Computed values

A 2D sheet of Hf2TiS2Se4 was studied in MS-B86bl, where its electron affinity equals 5.15 eV. Within r2SCAN+D3(BJ)-ATM, the (100) facet of BeZnGe2As4 [I-4] (8.3 Å film) is found to have an electron affinity of 4.69 eV.